DFT results

We ran hybrid DFT (HSE06) on an As dangling bond (backed by one Al, one Ga and one In) near the interface of Al2O3 on As-terminated In0.5Ga0.5As(001) (1.1 Å into the In0.5Ga0.5As from interface 1, the upper As-terminated (001) face of In0.5Ga0.5As against Al2O3, total charge 0, reaction: As-H + H2O → As-OH + H2) (remark: one path at one site in one model; an end point may not be fully relaxed; may include a change elsewhere in the stack; not checked against measurements) and found that its initial-state energy EIS referenced to the isolated neutral passivated dangling bond and H2O(g) is 0.28 eV. When an unsaturated bond on a Si atom bonded to three other Si atoms, close to the interface of Al2O3 on Si(001) (0.5 Å into the Si from interface 2, the lower (001) face of Si against Al2O3, total charge 0, reaction: Si-F + H2O → Si-OH + HF) is calculated with DFT (r2SCAN) (remark: one path at one site in one model; not checked against measurements), the initial-state energy EIS referenced to the isolated neutral passivated dangling bond and H2O(g) is -0.36 eV, the transition-state energy relative to the isolated neutral passivated site and gas-phase H2O is 1.00 eV and the EFS relative to isolated neutral passivated site + H2O(g) is 0.00 eV. When a dangling bond of N3≡Ga• type near the SiO2 interface with both polar faces of Al0.25Ga0.75N (0.6 Å into the Al0.25Ga0.75N from interface 1, the metal face, (0001), of Al0.25Ga0.75N against SiO2, total charge 0, reaction: among the atoms of Ga-H + H2O, a step that breaks Ga-H, Ga-O and O-H and forms Al-O, Ga-O and H-H) is calculated with RPBE (remark: one path at one site in one model; may include a change elsewhere in the stack; not checked against measurements), the initial-state energy EIS referenced to the isolated neutral passivated dangling bond and H2O(g) is -0.58 eV and the EFS relative to isolated neutral passivated site + H2O(g) is 0.29 eV. We ran RPBE on a Si DB backed by three O atoms near the Si0.5Ge0.5(001)/SiO2 interface, Si0.5Ge0.5 strained to Si (3.6 Å into the amorphous SiO2 from interface 2, total charge 0, reaction: Si-F + H2O → Si-OH + HF) (remark: one path at one site in one model; not checked against measurements) and found that its initial-state energy EIS referenced to the isolated neutral passivated dangling bond and H2O(g) is 0.34 eV and its transition-state energy relative to the isolated neutral passivated site and gas-phase H2O is 1.58 eV.